rhombohedral Sn2TaSe6 [R-3, No. 148] by rev-vdW-DF2 => mean atomic volume 25.6 Å³/atom
triclinic K9Ba9Sb8Te [P1, No. 1], intermediate defect pair by r²SCAN => defect–defect interaction energy (negative if attractive) 0.118 eV
Cr2Fe5 [I4/mmm], (101) surface, 8.4 Å film by GGA-PBEsol (remark: doubtful) => surface energy σ 3.21 J/m2
CsRbCaCl4, (100) slab, around 8 angstroms thick, outermost calcium swapped out for barium by r²SCAN => electron affinity (EA) 1.22 eV
CaPt2Ga2, (100) film, about 8 Å thick (on the ordered crystal's own axes) by r²SCAN-L => DOS near E_F (about ±0.2 eV) 0.429 states/eV per atom
monoclinic ordered PdTe1.5Se0.5 [P2_1, No. 4], v(Pd)^{0} center (next to 1 Se and 5 Te), 24-atom supercell, elemental reference states by rev-vdW-DF2 (remark: doubtful: it includes the strain energy of another functional's geometry) => formation enthalpy 0.91 eV
monoclinic ordered Cd0.2Hg0.8S0.4Se0.6 [Cm, No. 8] by Stillinger-Weber (force field) => G_VRH 23.27 GPa, aggregate Young's modulus Y (VRH) 61.43 GPa, ω_max(Γ) of the simulation cell 354.1 cm^-1, ΔH_mix relative to Cd5S2Se3 (Cm) and Hg5S2Se3 (Cm) 2.323 meV atom⁻¹, VRH Poisson's ratio 0.320, longitudinal sound velocity v_l (polycrystalline) 3.418 km/s
monoclinic InAl2P3 [Cc, No. 9], As(P) center (site 3 of 3), sublattice concentration 1/24 by AM05 (remark: doubtful: it includes the strain energy of another functional's geometry) => energy of substitution 0.21 eV
tetragonal dichromium boride [I4/mcm, No. 140], (101) surface, 6.5 Å thick by HSE06 (remark: doubtful: it includes the strain energy of another functional's geometry) => surface energy σ 3.71 J/m2
tetragonal Zr3Ti2Ag [P4/mmm, No. 123], (110) surface, 4.3 Å thick by r²SCAN+SOC => surface energy σ 1.51 J/m2
LaPbSbO6 [P312] by HLE16 => mean clamped-ion dielectric constant 4.453, static refractive index n(0) averaged over directions 2.110
orthorhombic Ca2YAu2AgIn3 [Amm2, No. 38], (010) surface, 13.5 Å thick by r²SCAN+SOC => WF 3.18 eV